hybrid DFT (HSE06) run on Zr6B2CS3 (#2), neutral interstitial hydrogen (H_i), 36-atom host supercell finished: electronic density of states near the Fermi level (within about 0.4 eV) = 0.259 states/eV per atom
DFT (r2SCAN) run on Sc2Zn3In3 (Pmmm), Nb substituting for Sc, 25% Nb finished: a = 4.226 Å, b-axis lattice constant = 4.238 Å, lattice parameter c = 8.397 Å, average nearest-neighbor distance at the 12-coordinate dopant site = 2.961 Å, ΔV_atom/V_atom = -2.600 %
DFT-PBEsol run on Zr2Ti3Ge4 (P21/c), (010) surface, 3.4 Å film finished: electronic density of states near the Fermi level (within about 0.2 eV) = 1.241 states/eV per atom
SevenNet-l3i5 (machine-learned potential) run on YScO3 (Pnma), (001) surface, 5.4 Å film finished: surface energy per unit area = 1.28 J/m^2
hybrid DFT (HSE06) run on GaN, substitutional antimony on the gallium site (Sb_Ga), 1/18 substitution finished: substitution energy = 5.02 eV
DD-r²SCANH run on ZrGeO4 (#15) finished: theoretical maximum gap around the Fermi energy = 6.555 eV, theoretical energy gap between occupied and unoccupied states = 6.555 eV
optB86b-vdW run on Si2GeSn (#42), (100) surface plane, hydrogen-terminated film, 12.1 Å thick finished: EA = 4.04 eV
hybrid DFT (HSE06) run on MgNi2AuN (#123) finished: electronic density of states near the Fermi level (within about 0.4 eV) = 0.353 states/eV per atom